atomic O coadsorbed with 9.9 preadsorbed F atoms per nm² on Rh(111), 1.01 nm² cell; rev-vdW-DF2 (remark: this method missed its lab check on clean surfaces); energy of formation from H2O(g) and H2(g): 0.80 eV; coverage-induced change in adsorption energy from the clean surface (positive if weaker): 0.58 eV
adsorbed [Ir(acac)(CO)] on the (100) surface of iridium, acac: acetylacetonate; r²SCAN+rVV10//rev-vdW-DF2 (remark: the same calculation in rev-vdW-DF2 missed its lab check); ΔE_f [Ir(s), CH4(g), H2O(g), H2(g) reference]: 5.46 eV
SiH3 adsorbed on the CH3-precovered Si-terminated Mo3Si(110) surface (7.4 CH3/nm²), 1.35 nm² cell; optB88-vdW//rev-vdW-DF2 (remark: the same calculation in rev-vdW-DF2 missed its lab check on clean surfaces; the layer rearranges into a lower form than its reference); energy of formation from SiH4(g) and H2(g): -0.24 eV; coverage-induced change in adsorption energy from the clean surface (positive if weaker): 0.75 eV
SiH2I adsorbed on the Si-terminated CoSi2(111) surface pre-covered by 9.0 Cl nm⁻², 1.12 nm² cell; rev-vdW-DF2 (remark: this method missed its lab check on clean surfaces; the surface itself rearranges; the layer rearranges into a higher form than its reference, and a lower one may exist; may include a further rebuilding of the surface); formation energy relative to SiH4(g), HI(g) and H2(g): -0.16 eV; coverage-induced change in adsorption energy from the clean surface (positive if weaker): 1.64 eV
V_Ge near the HfO2/Ge(001) interface, 1.8 Å into the Ge from interface 1, the upper (001) face of Ge against HfO2, at a site bonded to 4 Ge, Fermi level at the VBM of Ge, against Ge; r2SCAN (remark: one site in one model; includes a wider rearrangement of the stack; not converged with the cell's size; not checked against measurements); defect formation energy E_f for q = +1: -0.76 eV; defect formation energy E_f for q = 0: 0.72 eV; defect formation energy E_f for q = -1: 0.22 eV; defect formation energy E_f for q = -2: 0.80 eV; defect formation energy E_f for q = -3: 2.47 eV; defect formation energy E_f for q = -4: 3.39 eV
cyclo[CH2CHCHCHCHCH] adsorbed on Ru(0001) precovered with 3.9 CO per nm², 1.02 nm² cell; optB88-vdW//rev-vdW-DF2 (remark: the same calculation in rev-vdW-DF2 missed its lab check on clean surfaces); energy of formation from CH4(g) and H2(g): 4.01 eV; coverage-induced change in adsorption energy from the clean surface (positive if weaker): -0.04 eV
atomic Ta adsorbed on Al-terminated Al3Ta(110) precovered with 17.2 Al per nm², 1.4 nm² cell; r²SCAN+rVV10//rev-vdW-DF2 (remark: the same calculation in rev-vdW-DF2 missed its lab check on clean surfaces; the surface itself rearranges; an adsorbed state may be short-lived); ΔE_form vs. Ta(s): 2.57 eV; coverage-induced change in adsorption energy from the clean surface (positive if weaker): 0.16 eV
interstitial O in non-crystalline In-Ga oxide of metal ratio In:Ga = 1:5, at a site where it rests at charge 0 as a peroxide ion, with O bonded to Ga at 2.00 Å, Ga at 2.02 Å, and O bonded to Ga at 1.86 Å, In at 2.52 Å, Fermi level at the conduction band minimum, against ½O2; r2SCAN (remark: a learned potential made the glass; not checked against measurements, and a related check on crystals missed; one site in one model; includes a lasting rearrangement of the glass); E^f (q = -2): -1.44 eV
interstitial C defect in the near-interface region of a SiO2/4H-SiC(1-100) stack, 1.1 Å into the amorphous SiO2 from interface 1, bonded to 1 C + 1 O at charge +2, bonded to 1 O at charge -2, Fermi level at the VBM of 4H-SiC, against graphite; HISS (remark: one site in one model; includes a wider rearrangement of the stack; its rebonding leaves an atom further out short of a bond; not checked against measurements); defect formation energy E_f for q = +1: -0.65 eV; defect formation energy E_f for q = 0: 1.29 eV; defect formation energy E_f for q = -1: 4.35 eV; defect formation energy E_f for q = -2: 8.24 eV
H_i near the interfaces of Hf0.5Zr0.5O2 with a SiO2 interlayer on Si(001), 0.6 Å into the amorphous SiO2 from interface 2, the first interface of SiO2 with Hf0.5Zr0.5O2, bonded to 1 O at charge +1, bonded to 1 Hf at charge -1, Fermi level at the VBM of Si, against H2 molecules; r2SCAN (remark: one site in one model; its depth differs with its charge; not checked against measurements); defect formation energy E_f for q = -1: 0.39 eV
chlorine substituting for oxygen in amorphous indium zinc oxide with In:Zn = 1:5, at an O site originally bonded to Zn at 1.96 Å, Zn at 1.99 Å, Zn at 2.01 Å, Zn at 2.09 Å, Fermi level at the conduction band minimum, against ½Cl2 and ½O2; HISS (remark: a learned potential made the glass; not checked against measurements; one site in one model); E^f (q = +1): 1.33 eV
Mo vacancy (V_Mo) close to the interface between amorphous HfO2 and the underlying monolayer MoS2, 3.0 Å into the monolayer MoS2 from interface 1, at a site bonded to 6 S, Fermi level at the VBM of monolayer MoS2, against bcc Mo; HSE06+D3(BJ) (remark: one site in one model; includes a wider rearrangement of the stack; the carrier is trapped on other atoms nearby; not converged with the cell's size; a hybrid's energy for a metal is a doubtful reference; not checked against measurements); defect formation energy E_f for q = +3: 4.25 eV; defect formation energy E_f for q = +1: 5.88 eV; defect formation energy E_f for q = 0: 7.25 eV
adsorbed CH3CHCH3 on the Al/Cu-terminated (001) facet of the η2 phase of CuAl (lattice parameters a > c > b); optB88-vdW//rev-vdW-DF2 (remark: the same calculation in rev-vdW-DF2 missed its lab check); energy of formation from CH4(g) and H2(g): 1.10 eV
interstitial Zn near the interface of amorphous HfO2 on amorphous In3GaZn2O8, 7.0 Å into the amorphous In3GaZn2O8 from interface 2, bonded to 4 O at charge +2, Fermi level at the VBM of amorphous In3GaZn2O8, against hcp Zn; HISS (remark: one site in one model; a hybrid's energy for a metal is a doubtful reference; not checked against measurements); defect formation energy E_f for q = +2: -5.92 eV
CHCHCH on (010)-oriented NiSi with a mixed Ni/Si terminating layer (crystal axes chosen so that b < a < c); optB88-vdW//rev-vdW-DF2 (remark: the same calculation in rev-vdW-DF2 missed its lab check); energy of formation from CH4(g) and H2(g): 2.74 eV
atomic Al adsorbed on Al/Rh-terminated RhAl(110) precovered with 8.9 O per nm², 1.01 nm² cell; RPBE//rev-vdW-DF2 (remark: the same calculation in rev-vdW-DF2 missed its lab check on clean surfaces; the surface itself rearranges; may include a further rebuilding of the surface); ΔE_form vs. Al(s): -2.07 eV; coverage-induced change in adsorption energy from the clean surface (positive if weaker): -1.71 eV
amorphous indium gallium zinc oxide (In:Ga:Zn = 3:2:1 in atomic ratio) with interstitial oxygen, at a site where it rests at charge 0 as a peroxide ion, with O bonded to Ga at 1.88 Å, In at 2.26 Å, and O bonded to In at 2.10 Å, In at 2.24 Å, Fermi level at the conduction band minimum, against ½O2; HISS (remark: a learned potential made the glass; not checked against measurements, and a related check on crystals missed; a single hole may be bound too weakly; one site in one model); E^f (q = -1): 0.29 eV
V_O in amorphous In-Sn-Zn-O (In:Sn:Zn = 1:1:1 at. ratio), mean over 5 sites with 1 In + 2 Sn around the O site, Fermi level at the conduction band minimum, against ½O2; HSE06 (remark: a learned potential made the glass; not checked against measurements); E^f (q = +2): 2.57 eV
SiH3SiH2 adsorbed on Mo(321) precovered with 10.8 F per nm², 1.11 nm² cell; rev-vdW-DF2 (remark: this method missed its lab check on clean surfaces; an adsorbed state may be short-lived); energy of formation from SiH4(g) and H2(g): -0.92 eV
CHNC/Pt(111); optB88-vdW//rev-vdW-DF2 (remark: the same calculation in rev-vdW-DF2 missed its lab check); formation energy relative to CH4(g), NH3(g) and H2(g): 3.63 eV
B-for-Si substitution near the SiO2/Si3N4 interface, 0.8 Å into the amorphous SiO2 from interface 2, at a site bonded to 1 N + 3 O, Fermi level at the VBM of amorphous Si3N4, against α-rhombohedral B and Si; r2SCAN (remark: one site in one model; not checked against measurements); defect formation energy E_f for q = +1: 4.58 eV; defect formation energy E_f for q = 0: 3.10 eV; defect formation energy E_f for q = -1: 3.00 eV
interstitial H near the interface of pseudomorphic Al0.5Ga0.5N on GaN(0001), 2.7 Å into the GaN from interface 1, the Ga face, (0001), of GaN against Al0.5Ga0.5N, bonded to 1 N at charge +1, bonded to 3 Ga at charge -1, Fermi level at the VBM of GaN, against H2 molecules; r2SCAN (remark: one site in one model; not checked against measurements); defect formation energy E_f for q = +1: -0.09 eV; defect formation energy E_f for q = 0: 2.93 eV
an Al vacancy near the interface of Si3N4 on the polar faces of Al0.25Ga0.75N, 1.4 Å into the Al0.25Ga0.75N from interface 2, the N face, (000-1), of Al0.25Ga0.75N against Si3N4, at a site bonded to 4 N, Fermi level at the VBM of Al0.25Ga0.75N, against fcc Al; r2SCAN (remark: one site in one model; includes a wider rearrangement of the stack; not converged with the cell's size; not checked against measurements); defect formation energy E_f for q = -2: 11.02 eV; defect formation energy E_f for q = -3: 12.89 eV
nitrogen on the oxygen site near the interface of a-Al2O3 on a-InGa3Zn2O8, 1.2 Å into the amorphous Al2O3 from interface 1, at a site bonded to 2 Al + 1 Ga, Fermi level at the VBM of amorphous InGa3Zn2O8, against N2 molecules and O2 molecules; HISS (remark: one site in one model; not checked against measurements); defect formation energy E_f for q = 0: 5.05 eV; defect formation energy E_f for q = -1: 7.76 eV